Compound	System	Theory	Remark	in-plane IR intensity per cell (x + y) [km/mol]
bare Si(100), with buckled dimers (p(2×2))	band of the scissor of CH2 bonded to C and N (mixed with the antisymmetric deformation of CH3 bonded to C; antisymmetric deformation of CH3 bonded to N; 2 modes per cell) at the reacting site after the step Hf(NEtMe)4 → Hf(NEtMe)3* + NEtMe*, 1.2 nm² cell	DFT-PBEsol	not checked against measurements; the product may have lower forms; rough, from few k-points	41